First-principles data

gas-phase oxidative addition Rh(hfac)(CO)2 + HCl → RhH(hfac)Cl(CO)2, hfac: hexafluoroacetylacetonate by PBE0-D3(BJ)//ωB97X-D3(BJ) (remark: the same calculation in ωB97M-V missed its lab check on activation energies) → H(TS) − H(separated reactants) at 298 K on the singlet (S = 0) surface 85.7 kJ mol⁻¹